A Si atom (in a molecule with no bond to the surface; bonded to N and 3 C) of intact adsorbed SiMe3(NMe2) on amorphous Si3N4 with 4.3 NH2 and 4.3 NH per nm² (coverage 0.86 per nm²) was studied in r2SCAN ΔSCF on r2SCAN+rVV10 geometries (remark: its lab check passed, but had no case like this; one small patch, and a learned potential made the glass; the surface is metastable, as it has a lower form), where its BE(Si 2p3/2) relative to E_vac of the surface prior to adsorption (single-line experimental calibration) equals 105.26 eV, its E_B(Si 2p3/2) − E_B(substrate Si 2p3/2) equals 0.02 eV, its initial-state component of the Si 2p3/2 binding energy shift with respect to the substrate line equals -0.50 eV and its final-state contribution to the Si 2p3/2 core-level shift relative to the substrate peak equals 0.52 eV. Within PBEsol ΔSCF on r2SCAN+rVV10 geometries, a Si atom (in a molecule with no bond to the surface; bonded to 3 H and N) of intact adsorbed SiH3(NMe2) on α-cristobalite SiO2(101) surface with 4.9 single silanol groups per nm² (coverage 0.61 per nm²) (remark: its lab check passed, but had no case like this) is found to have a BE(Si 2p3/2) relative to E_vac of the surface prior to adsorption (single-line experimental calibration) of 106.77 eV and an E_B(Si 2p3/2) − E_B(substrate Si 2p3/2) of -1.63 eV. Within HSE06 ΔSCF on r2SCAN+rVV10 geometries, a Si atom (in C6H15O3Si; bonded to 3 O, and to O of the surface) of reacted Si(OEt)4 (split into C6H15O3Si (on Hf and O) and C2H5O (on Hf)) on fluorine-terminated m-HfO2(001) with a bridging F density of 7.6 nm⁻² (coverage 0.95 per nm²) (remark: its lab check passed, but had no case like this; one of several forms of this termination; the surface is metastable, as it has a lower form; other products may be lower) is found to have a BE(Si 2p3/2) relative to E_vac of the surface prior to adsorption (single-line experimental calibration) of 108.48 eV.